With PBEsol+DMFT, we obtain for NiCo2 (space group #139) a largest persistent d-electron local moment in the paramagnet of 0.927 μB, a largest instantaneous d-shell moment m_inst of 1.657 μB and a quasiparticle mass renormalization of 2.435.
Calculations on Sn substituting for In (4-fold site) in Pd3In7 (space group Im-3m) (1 in 28) with r2SCAN meta-GGA (remark: doubtful) yield a substitution energy E_sub of 0.39 eV.
Calculations on an Ag_{Pb} center (6-fold site) in lead tetroxide (space group #135) (1 of 12 replaced) with SevenNet-l3i5 (machine-learned potential) yield a substitution energy E_sub of 3.22 eV.
With HSE06 hybrid DFT, we obtain for the HfGeSe(100) surface (space group #129) (11.1 Å thin film) (remark: doubtful: the gap is so narrow that the bands may be crossed or inverted) a calculated band gap of 0.14 eV.
With r2SCAN meta-GGA, we obtain for the V3SrO8(100) surface (space group #12) (8.6 Å thin film) an EA of 4.95 eV.
Calculations on Pb6STe4Se (space group #8) with GGA-PBEsol yield a mixing energy relative to Pb6STe5 and Pb6SSe5 in the C2/m structure of 3.065 meV atom⁻¹.
Calculations on a Ti_{Zn} center (site 2 of 2) in trizinc divanadate (space group #64) (1 of 6 replaced) with mBEEF yield a total magnetic moment per cell of 2 μB and a highest spin moment of any atom of 0.880 μB.
With GGA-PBEsol, we obtain for an Ag_{Mn} center in B2 PdMn (25% Ag-doped) (remark: not the ground state) a density of states within about 0.4 eV of the Fermi energy of 0.417 states/eV per atom, a spin polarisation near the Fermi level of -29.77 %, a total magnetic moment per cell of 13.35 μB and a highest spin moment of any atom of 3.988 μB.
With MS1, we obtain for the Al2Pt2Ba(100) surface (space group #129) (11.1 Å thin film) a calculated band gap of 0.00 eV.
Calculations on Cr substituting for Mo (site 1 of 3) in Mo3SnS7Te (space group P3m1) (1 in 9) with N12 yield a density of states within about 0.4 eV of the Fermi energy of 0.150 states/eV per atom, a total magnetic moment per cell of 0.000 μB and a highest spin moment of any atom of 0.011 μB.
With HSE06 hybrid DFT, we obtain for a P_{S} center (8-fold site) in cerium disulfide (space group #129) (1 of 16 replaced) (remark: doubtful: the cells may be in different spin or electronic states, so their differences needn't come from the stated change) a total magnetic moment per cell of 6.994 μB.
Calculations on the half-Heusler NiScSb(110) surface (space group #216) (12.8 Å thin film) with HSE06 hybrid DFT yield a calculated minimum direct band gap of 0.551 eV.